Simulation summary

MACE-MPA-0 (machine-learned potential) run on gamma′-TiCo3, -0.75% biaxial strain parallel to (001) finished: lowest zone-center optical phonon frequency (negative if imaginary) = 155.4 cm-1
PBEsol run on InGaZnO4 (IGZO) in R3m, rhombohedral finished: lowest zone-center optical phonon frequency (negative if imaginary) = 86.72 cm-1
PBEsol run on MgHg2Zn2S5 in R3m, rhombohedral finished: lowest zone-center optical phonon frequency (negative if imaginary) = 21.91 cm-1
PBEsol run on Ca5NbO6 in C2/m, -1.2% uniaxial strain along [100] finished: lowest zone-center optical phonon frequency (negative if imaginary) = 182.5 cm-1
r²SCAN run on Sc2HfZn in P4/mmm, tetragonal finished: lowest zone-center optical phonon frequency (negative if imaginary) = 108.9 cm-1
AM05 run on Heusler TaNi2Al finished: lowest zone-center optical phonon frequency (negative if imaginary) = 130.4 cm-1
r²SCAN run on Ta5Cr in C2/m, monoclinic, uniaxially strained by -1% along [001] finished: lowest zone-center optical phonon frequency (negative if imaginary) = 101.1 cm-1
PET-MAD-S 1.6 (machine-learned potential) run on Sc2GeS in R-3m, rhombohedral finished: lowest zone-center optical phonon frequency (negative if imaginary) = 190.7 cm-1
PET-OMAD-S (machine-learned potential) run on delafossite ScCuO2 in R-3m, rhombohedral finished: lowest zone-center optical phonon frequency (negative if imaginary) = 116.7 cm-1
Stillinger-Weber (force field) run on ordered Cd0.25Hg0.75Te in Amm2, orthorhombic finished: lowest zone-center optical phonon frequency (negative if imaginary) = 39.82 cm-1
r²SCAN run on Zn4SSe2Te in I-42m, tetragonal finished: lowest zone-center optical phonon frequency (negative if imaginary) = 70.56 cm-1, mean κ_lat (T = 300 K) = 12.31 W/mK, κ_lat ⊥ c at 300 K = 12.27 W/mK, κL along the c axis at 300 K = 12.39 W/mK, Tr(κL)/3 at 300 K with zero isotopic mass variance = 12.88 W/mK
PBEsol run on NaInZrSe3 in P21/m finished: lowest zone-center optical phonon frequency (negative if imaginary) = 46.99 cm-1
Stillinger-Weber (force field) run on Cd4HgSeTe4 in I-4, tetragonal, [110] axis strained by +2.4%, remaining dimensions unchanged finished: lowest zone-center optical phonon frequency (negative if imaginary) = 65.42 cm-1
LDA run on HfSn2O6 in P-31m, trigonal, uniaxially strained by +2.4% along [0001] finished: lowest zone-center optical phonon frequency (negative if imaginary) = 85.42 cm-1
SevenNet-0 (machine-learned potential) run on Cr2AlB in P63/mmc, hexagonal, [11-20] axis strained by +1.6%, remaining dimensions unchanged finished: lowest zone-center optical phonon frequency (negative if imaginary) = 71.88 cm-1
r²SCAN run on ordered Ba2Mg0.5Cd0.5 in P4/mmm, tetragonal finished: lowest zone-center optical phonon frequency (negative if imaginary) = 24.08 cm-1
r²SCAN run on MgSc2ZrO6 in R3, rhombohedral finished: lowest zone-center optical phonon frequency (negative if imaginary) = 195.2 cm-1, ε∞ (isotropic average) = 4.144, polarization-averaged long-wavelength refractive index = 2.036, ne − no = -0.066
GFN1-xTB (tight binding) run on GeSi11 in Pmm2, orthorhombic finished: lowest zone-center optical phonon frequency (negative if imaginary) = 79.14 cm-1
PBEsol run on Mg2CdZnO4 in P3m1, trigonal finished: lowest zone-center optical phonon frequency (negative if imaginary) = 54.04 cm-1
r²SCAN run on Li5AgCu4 in Cmmm, -1.5% uniaxial strain along [100] finished: lowest zone-center optical phonon frequency (negative if imaginary) = 55.01 cm-1
SevenNet-0 (machine-learned potential) run on MnCu2SnTe3Se in Cm finished: lowest zone-center optical phonon frequency (negative if imaginary) = 46.07 cm-1
PBEsol run on SiO2 in Ibam finished: lowest zone-center optical phonon frequency (negative if imaginary) = -41.19 cm-1, ε∞ (isotropic average) = 2.423, polarization-averaged long-wavelength refractive index = 1.556 [experiment: SiO2 (quartz, P3121): refractive index = 1.553 (at 589.3 nm, 293 K); SiO2 (α-quartz, P3121): electronic permittivity = 2.4]
PBEsol run on CoSi (cobalt monosilicide) in Pnma, orthorhombic, +2.4% biaxial (001) strain at constant perpendicular cell length finished: lowest zone-center optical phonon frequency (negative if imaginary) = 142.8 cm-1
PET-MAD-S 1.6 (machine-learned potential) run on CsK2RbAu2P2 in Pm, +1% biaxial strain in the (001) plane finished: lowest zone-center optical phonon frequency (negative if imaginary) = 39.62 cm-1
MACE-MPA-0 (machine-learned potential) run on HfGaAl in P4/nmm, tetragonal finished: lowest zone-center optical phonon frequency (negative if imaginary) = 57.65 cm-1
PBEsol run on Cd2Sc3InO8 in R-3m, rhombohedral finished: lowest zone-center optical phonon frequency (negative if imaginary) = 99.88 cm-1, ε∞ (isotropic average) = 4.653, polarization-averaged long-wavelength refractive index = 2.157, ne − no = 0.011
HISS+SOC run on BaCu2Se2 in P-3m1, trigonal, same cell size and shape as SrCu2Se2 finished: lowest zone-center optical phonon frequency (negative if imaginary) = 54.30 cm-1
PBEsol run on KRbNaBiF6 in F-43m, cubic finished: lowest zone-center optical phonon frequency (negative if imaginary) = -93.06 cm-1, ε∞ (isotropic average) = 2.289, polarization-averaged long-wavelength refractive index = 1.513, ne − no = 0.000
LDA run on half-Heusler TiPtGe finished: lowest zone-center optical phonon frequency (negative if imaginary) = 203.1 cm-1
PBEsol run on MgHg3ZnTe5 in R3m finished: lowest zone-center optical phonon frequency (negative if imaginary) = 16.91 cm-1
PBEsol run on Ca2Pb3O8 in C2/m, monoclinic, under 15 GPa finished: lowest zone-center optical phonon frequency (negative if imaginary) = 62.84 cm-1, ε∞ (isotropic average) = 4.561, polarization-averaged long-wavelength refractive index = 2.136
r2SCAN+D3(BJ) run on ordered CrS1.5Se0.5 in P3m1, trigonal, under 6 GPa finished: lowest zone-center optical phonon frequency (negative if imaginary) = 46.95 cm-1